First-principles data

r2SCAN predicts that I_Si in diamond cubic Si (space group Fd-3m) has a nearest-neighbour distance dNN of I (neighbour: Si), charge +2 of 2.70 angstrom, an off-center displacement of I (charge state +2) of 0.05 angstrom, a nearest-neighbour distance dNN of I (neighbour: Si), charge 0 of 2.69 angstrom and an off-center displacement of I (charge state 0) of 0.38 angstrom.

r2SCAN gives I_C in 4H-SiC (space group P6_3mc) (on the 2b site with 4 Si neighbours at a mean 1.88 Å) (remark: this charge state isn't settled) a nearest-neighbour distance dNN of I (neighbour: Si), charge -1 of 2.40 angstrom and an off-center displacement of I (charge state -1) of 0.07 angstrom.